Calculated properties

orthorhombic BNbW (space group Cmcm) was studied in r²SCAN, where its CIE 1976 lightness equals 78, its a* coordinate in CIELAB color space equals -1, its color parameter b* equals 5 and its colour coordinate C* (CIELAB) equals 5.
Within r²SCAN, tetragonal NiPdSb (space group P4/nmm) (remark: elastically unstable) is found to have a calculated density of 9.75 g/cm^3.
hexagonal Nb2Zr (space group P63/mmc) was studied in r²SCAN, where its Zr 4d orbital occupancy per atom equals 2.9, its occupied Zr 4d band centre relative to E_F equals -1.16 eV, its Nb 4d orbital occupancy per atom equals 4.3 and its occupied Nb 4d band centre relative to E_F equals -1.56 eV.
Within HSE06, triclinic O3PuV (space group P-1) is found to have a maximum absolute site-projected moment within Pu spheres of 4.40 μB and a maximum absolute site-projected moment within V spheres of 1.49 μB.
SnGe2F8 (space group C2/m) was studied in r2SCAN+rVV10, where its electron effective mass equals 1.10 m₀.
triclinic C11H12ClN3S2 (space group P-1) was studied in r2SCAN+rVV10, where its B/G equals 2.66, its speed of longitudinal sound waves equals 3.51 km s⁻¹, its S-wave velocity V_S equals 1.76 km s⁻¹, its mean acoustic wave velocity equals 1.97 km s⁻¹, its Debye temperature (Θ_D) equals 267 K and its κ_min equals 0.81 W/(m K).
Within r2SCAN+rVV10, hexagonal Bi3Ca5 (space group P63/mcm) is found to have a mean atomic volume of 32.0 Å3/atom.
Within r2SCAN+U+rVV10, monoclinic CH10Cl3MnNO2 (space group P21/c) is found to have a Mn quadrupolar coupling magnitude of 9.86 MHz, a highest Mn NQR frequency of 2.82 MHz, an EFG V_zz (C) of 4.13 ×10²¹ V/m² and a η_Q(C) of 0.09.